Calculated properties

Zr on Al's site next to Zr on Al's site in wurtzite AlN in P63mc (in its lowest form at each charge) was studied in DD-r2SCAN (remark: the spin is unsure; its two charges lie on unlike sites or axes; not checked against measurements), where its transition level ε(0/+1) measured from the VBM equals 4.57 eV, its pressure coefficient of the (+1/0) charge transition level with respect to the valence band edge equals -1 meV/GPa and its d[EC − ε(+1/0)]/dP equals 45 meV/GPa.
Os on In's site in bixbyite In2O3 in Ia-3 (on the In site with 6 O neighbours at a mean 2.18 Å, net spin 2 μB at charge +3 and 3 μB at charge +2, in a metastable form at charge +3) was studied in HISS (remark: the host itself traps this carrier about as well; this method missed its lab check), where its transition level ε(+2/+3) measured from the VBM equals 0.47 eV and its transition level ε(+2/+3) measured down from the CBM equals 3.07 eV.
Within DD-r2SCAN, a vacancy of O in θ-Al2O3 in C2/m (on the O site with 3 Al neighbours at a mean 1.79 Å, net spin 0 μB at charge 0 and 1 μB at charge -1) is found to have a transition level ε(-1/0) measured from the VBM of 7.74 eV and a transition level ε(-1/0) measured down from the CBM of 0.91 eV.
Cl on C's site next to vanadium (V, which isn't a vacancy) on Si's site in 4H-SiC in P63mc (in its lowest form at each charge) was studied in HSE06 hybrid DFT (remark: the spin is unsure; not checked against measurements), where its transition level ε(+1/+2) measured from the VBM equals 2.18 eV, its pressure coefficient of the (+2/+1) charge transition level with respect to the valence band edge equals 9 meV/GPa and its d[EC − ε(+2/+1)]/dP equals -6 meV/GPa.
iridium interstitial in amorphous GeO2 (energetically preferred site of each cell, arithmetic mean over cells) was studied in r2SCAN+rVV10 on r2SCAN geometries (remark: not checked against measurements; a learned potential made the glass), where its transition level ε(+2/+3) measured from the VBM equals 0.67 eV, its transition level ε(+1/+2) measured from the VBM equals 1.16 eV, its transition level ε(0/+1) measured from the VBM equals 2.17 eV and its transition level ε(-1/0) measured from the VBM equals 2.81 eV.
Within G0W0 from r2SCAN + r2SCAN relaxation energies, the Pt interstitial (Pt_i) in cubic AlP (remark: a lower state may be missing; spin-orbit coupling matters here, and is left out; less sure for a partly filled d or f shell; a charge may not be stable; not converged with the cell's size; not checked against measurements) is found to have a transition level ε(+1/+2) measured from the VBM of 0.26 eV.
Within r2SCAN with HSE06 band edges, the Pd interstitial (Pd_i) in c-BN (remark: a lower state may be missing; less sure for a partly filled d or f shell; an unsure finite-size correction; the host's gap may be too narrow) is found to have a transition level ε(+2/+3) measured from the VBM of 0.73 eV and a transition level ε(+2/+3) measured down from the CBM of 5.06 eV.
Within r2SCAN meta-GGA, Li on Ga's site next to S on O's site in beta-Ga2O3 in C2/m (in its lowest form at each charge) (remark: its two charges lie on unlike sites or axes; not checked against measurements) is found to have a transition level ε(0/+2) measured from the VBM of 1.48 eV, a pressure coefficient of the (+2/0) charge transition level with respect to the valence band edge of -14 meV/GPa and a d[EC − ε(+2/0)]/dP of 59 meV/GPa.
Within DD-r2SCAN, Tc substituting for Si (Tc_Si) in beta-Si3N4 (total magnetization (μB): 0 for q = -1, 1 for q = -2) is found to have a transition level ε(-2/-1) measured from the VBM of 5.23 eV and a transition level ε(-2/-1) measured down from the CBM of 1.72 eV.
Ag on Hf's site in HfZrO4 in Cmmm was studied in r2SCAN with HSE06 band edges (remark: less sure for a partly filled d or f shell; the host's gap may be too narrow), where its transition level ε(-3/-2) measured from the VBM equals 2.64 eV and its transition level ε(-3/-2) measured down from the CBM equals 2.66 eV.
Cr substituting for Mg (Cr_Mg) in ZnMgO2 in Pmc2_1, orthorhombic (atomically ordered alloy) was studied in DD-RSH-CAM (remark: less sure for a partly filled d or f shell; the host's gap may be too wide; this method missed its lab check), where its transition level ε(+1/+2) measured from the VBM equals 2.35 eV, its transition level ε(+1/+2) measured down from the CBM equals 3.38 eV, its transition level ε(0/+1) measured from the VBM equals 4.31 eV and its transition level ε(0/+1) measured down from the CBM equals 1.42 eV.
iridium interstitial in amorphous Y2Si2O7 (energetically preferred site of each cell, arithmetic mean over cells) was studied in DD-PBE0 on r2SCAN geometries (remark: not checked against measurements; a learned potential made the glass), where its transition level ε(+2/+3) measured from the VBM equals 3.30 eV, its transition level ε(+1/+2) measured from the VBM equals 3.51 eV and its transition level ε(-1/+1) measured from the VBM equals 4.78 eV.
Ru substituting for Ge (Ru_Ge) in argutite (GeO2) (total magnetization (μB): 2 for q = 0, 1 for q = -1) was studied in HISS (remark: this method missed its lab check), where its transition level ε(-1/0) measured from the VBM equals 3.32 eV and its transition level ε(-1/0) measured down from the CBM equals 1.72 eV.
N on O's site next to interstitial Zn in wurtzite ZnO in P63mc (in its lowest form at each charge) was studied in HSEsol (remark: not checked against measurements), where its transition level ε(+1/+2) measured from the VBM equals 0.05 eV, its pressure coefficient of the (+2/+1) charge transition level with respect to the valence band edge equals -19 meV/GPa and its d[EC − ε(+2/+1)]/dP equals 33 meV/GPa.
B substituting for Si complexed with P substituting for Si (B_Si–P_Si) in alpha-quartz SiO2 (N↑ − N↓ equivalent to 1 μB at q = -1 and 0 μB at q = -2, higher-lying local minimum at q = -2) was studied in HISS (remark: one charge is never the lowest (negative U); the pair isn't bound at some charges; this method missed its lab check), where its transition level ε(-2/-1) measured from the VBM equals 7.20 eV and its transition level ε(-2/-1) measured down from the CBM equals 1.78 eV.
C substituting for O (C_O) in rutile SnO2 in P4_2/mnm, tetragonal (total magnetization 0 μB (charge +4) and 1 μB (charge +3), defect in a metastable atomic configuration at charges +4 and +3) was studied in DD-r2SCAN (remark: it has rearranged away from the named sites; one charge is never the lowest (negative U); the same atoms are lower as another defect; an unsure charge correction), where its transition level ε(+3/+4) measured from the VBM equals 2.39 eV and its transition level ε(+3/+4) measured down from the CBM equals 1.60 eV.
Sc substituting for B (Sc_B) in zinc-blende BAs (total magnetization (μB): 1 for q = +1, 0 for q = 0) was studied in HISS (remark: it has rearranged away from the named sites; this method missed its lab check), where its transition level ε(0/+1) measured from the VBM equals 0.31 eV and its transition level ε(0/+1) measured down from the CBM equals 1.84 eV.
Rh substituting for Zr (Rh_Zr) in monoclinic ZrO2 in P2_1/c, monoclinic was studied in HSE06 hybrid DFT (remark: less sure for a partly filled d or f shell; a charge may not be stable; an unsure finite-size correction; the host's gap may be too narrow), where its transition level ε(-5/-3) measured from the VBM equals 5.21 eV and its transition level ε(-5/-3) measured down from the CBM equals 0.08 eV.
Within DD-RSH-CAM, the Cu interstitial (Cu_i) in HfSiO4 in I4_1/amd, tetragonal (remark: a lower state may be missing; the carriers may be the host's own; less sure for a partly filled d or f shell; a charge may not be stable; this method missed its lab check) is found to have a transition level ε(+2/+3) measured from the VBM of 0.80 eV and a transition level ε(+2/+3) measured down from the CBM of 8.10 eV.
Li substituting for Zn complexed with Si substituting for Ga (Li_Zn–Si_Ga) in ZnGaInO4 in P2/m, monoclinic (cation-ordered structure, total magnetic moment 1 μB for q = +1 and 0 μB for q = 0) was studied in DD-r2SCAN, where its transition level ε(0/+1) measured from the VBM equals 1.09 eV and its transition level ε(0/+1) measured down from the CBM equals 3.00 eV.
Within PBEsol on r2SCAN geometries, an interstitial Sc atom in a-SiC:H with 42% H (energetically preferred site of each cell, arithmetic mean over cells) (remark: not checked against measurements; the glass is a bond-switching model; charge or spin leaves the guest in some cells) is found to have a transition level ε(0/+1) measured from the VBM of 1.19 eV.
Os substituting for Ti (Os_Ti) in rutile (TiO2) (total magnetization (μB): 2 for q = +2, 3 for q = +1) was studied in HISS (remark: depends on the cell's size; this method missed its lab check), where its transition level ε(+1/+2) measured from the VBM equals 1.44 eV and its transition level ε(+1/+2) measured down from the CBM equals 2.72 eV.
Interstitial O in galena (PbS) in Fm-3m was studied in HSE06 hybrid DFT (remark: a lower state may be missing; spin-orbit coupling matters here, and is left out; this method missed its lab check), where its transition level ε(-2/0) measured from the VBM equals 0.34 eV and its transition level ε(-2/0) measured down from the CBM equals 0.47 eV.
P on N's site in Ta3N5 in Cmcm (on the 8f site with 4 Ta neighbours at a mean 2.12 Å) was studied in r2SCAN with HSE06 band edges (remark: a charge may not be stable), where its transition level ε(0/+2) measured from the VBM equals 1.79 eV and its transition level ε(0/+2) measured down from the CBM equals 0.48 eV.
F on As's site in free-standing monolayer arsenene (buckled honeycomb) was studied in r2SCAN+rVV10 + SOC (remark: depends on the cell's size; the same atoms are lower as another defect; such values missed their lab check), where its transition level ε(0/+1) measured from the VBM equals -0.38 eV, its transition level ε(0/+1) measured down from the CBM equals 2.18 eV and its charge-state transition energy E(+1/0) on the absolute vacuum scale equals -5.93 eV.
Within DD-r2SCAN, a Sn-vacancy complex (Sn_C–Va_C) in diamond (C) (total magnetization (μB): 1 for q = +1, 2 for q = 0) is found to have a transition level ε(0/+1) measured from the VBM of 0.71 eV and a transition level ε(0/+1) measured down from the CBM of 4.87 eV.
freestanding 1T-SnSe2 monolayer with one In adatom was studied in r2SCAN+rVV10 (remark: a shallow level, mostly set by the cell's size; depends on the cell's size; such values missed their lab check), where its transition level ε(0/+1) measured from the VBM equals 0.76 eV, its transition level ε(0/+1) measured down from the CBM equals 0.34 eV and its charge-state transition energy E(+1/0) on the absolute vacuum scale equals -5.58 eV.
Na substituting for Ge (Na_Ge) in zinc-blende GeSi was studied in r2SCAN with HSE06 band edges (remark: not converged with the cell's size; a charge may not be stable), where its transition level ε(-1/0) measured from the VBM equals 0.58 eV and its transition level ε(-1/0) measured down from the CBM equals 0.51 eV.
Nb on Se's site in free-standing monolayer 2H-MoSe2 was studied in rev-vdW-DF2 (remark: its spin or shape changed in this method; such values missed their lab check), where its transition level ε(-1/0) measured from the VBM equals 1.52 eV, its transition level ε(-1/0) measured down from the CBM equals -0.03 eV and its charge-state transition energy E(0/-1) on the absolute vacuum scale equals -4.01 eV.
Within DD-RSH-CAM, W on Ga's site in Ga7AlAs8 in F-43m (an ordered alloy, on the 4a site with 4 As neighbours at a mean 2.46 Å) (remark: spin-orbit coupling matters here, and is left out; less sure for a partly filled d or f shell) is found to have a transition level ε(0/+1) measured from the VBM of 0.95 eV, a transition level ε(0/+1) measured down from the CBM of 0.75 eV, a transition level ε(-1/0) measured from the VBM of 1.50 eV and a transition level ε(-1/0) measured down from the CBM of 0.21 eV.
Within DD-RSH-CAM, Nb substituting for Li (Nb_Li) in LiNbO3-type TaLiO3 (remark: less sure for a partly filled d or f shell; a charge may not be stable) is found to have a transition level ε(+1/+2) measured from the VBM of 5.30 eV, a transition level ε(+1/+2) measured down from the CBM of 1.24 eV, a transition level ε(0/+1) measured from the VBM of 5.45 eV and a transition level ε(0/+1) measured down from the CBM of 1.09 eV.
Within HSE06 hybrid DFT, the Si interstitial (Si_i) in CdMg3Te4 in P-43m, cubic (atomically ordered alloy) (remark: a lower state may be missing; spin-orbit coupling matters here, and is left out; a charge may not be stable; the host's gap may be too narrow; this method missed its lab check) is found to have a transition level ε(-2/-1) measured from the VBM of 2.68 eV and a transition level ε(-2/-1) measured down from the CBM of 0.07 eV.